First-principles data

the gas-phase reaction NbCl5 + H2 → NbHCl4 + HCl | CCSD(T)//PBE0-D3(BJ) (remark: not checked against measurements) | reaction enthalpy ΔHr at T = 298 K: 88.8 kJ/mol